Computed values

Crystal, Symmetry, System, Functional, Mean distance to the nearest neighbour [Å], Distance between the film's outermost nuclei [Å], Shortest distance between two atoms [Å]
O3-NaCoO2, R-3m, "(11-20) slab, t_film = 5.8 Å", r2SCAN meta-GGA, 1.958, 4.901, 1.814